monoclinic TaVO₄ (No. 12) by r²SCAN+SOC => MAE/V 0.080 MJ/m³, magnetocrystalline anisotropy energy 0.038 meV per magnetic atom
PdCuAgAu (P4mm) by DFT-r2SCAN => Au NQCC (absolute value) 45.5 MHz, highest pure quadrupole resonance frequency of gold 22.7 MHz
Ac2MgIrO6 (P21/c) by DFT-r2SCAN => magnitude of the Ir spin magnetic moment with spin-orbit coupling 0.12 μB, total spin magnetic moment with spin-orbit coupling 0.23 μB per formula unit
monoclinic ScSb₃S₆ (No. 11) by HSE06+SOC => largest principal value of the undoped σ/τ tensor at 600 K 1.4e-05 ×10¹⁸ per Ω m s, second-largest eigenvalue of the σ/τ tensor at zero doping and 600 K 1.4e-05 ×10¹⁸ per Ω m s, lowest principal conductivity over scattering time at 600 K without doping 4.4e-06 ×10¹⁸ per Ω m s
tetragonal dirubidium chromium tetrachloride (Rb₂CrCl₄) (No. 139) by DFT-r2SCAN => magnon energy bandwidth 143 meV, stiffness constant D in the magnon dispersion E = Dq² 97 meV Å², exchange stiffness parameter 0.78 pJ/m
KNb3O8 (Cmcm), interstitial O by r²SCAN with HSE06 band edges => peak emission energy E_em for electron capture at charge +1 (if radiative) 1.06 eV
orthorhombic Hf₄Ni₃Pt (No. 25) by DFT-r2SCAN => electric field gradient V_zz at Pt 35.5 ×10²¹ V/m², η_Q(Pt) 0.28
triclinic C₁₂H₁₀Br₄Hg₂N₄ (No. 2), hole carriers by HSE06+SOC => 300 K Seebeck coefficient when doped to 1e+18 carriers per cubic centimeter 678 μV K⁻¹, 300 K Seebeck coefficient when doped to 1e+19 carriers per cubic centimeter 480 μV K⁻¹, 300 K Seebeck coefficient when doped to 1e+20 carriers per cubic centimeter 285 μV K⁻¹, 300 K Seebeck coefficient when doped to 1e+21 carriers per cubic centimeter 108 μV K⁻¹